Q: What does PBEsol give for gallium replacing zinc in Zn2Pt3Ti2 (R-3m) (1-in-8 replacement)?
A: The substitutional energy is -0.1 eV.

Q: What does HSE06 give for calcium replacing barium in WCdBa2O6 (I4/m) (1-in-6 replacement)?
A: The substitutional energy is 0.6 eV.

Q: What does HSE06 give for silver replacing magnesium in Al4MgSr (P-3m1) (1-in-9 replacement)?
A: The substitutional energy is 0.4 eV.

Q: What does PBEsol give for antimony replacing selenium in ordered Mg0.25Cd0.75Se (P-43m) (1-in-16 replacement)?
A: The substitutional energy is 2.6 eV.